Simulation summary

At the RPBE//r2SCAN+rVV10 level, the reaction Al(NMe2)* + F* + Ga(NMe2)3(g) → Al(NMe2)2* + GaF(NMe2)2(g) at a top Al atom (originally bonded to 6 F) on α-AlF3(01-12) at its sixfold-coordinated site (lateral cell area of 1.92 nm²) (remark: not checked against measurements; a state may be metastable) shows an energy of reaction for ligand uptake of 1.28 eV.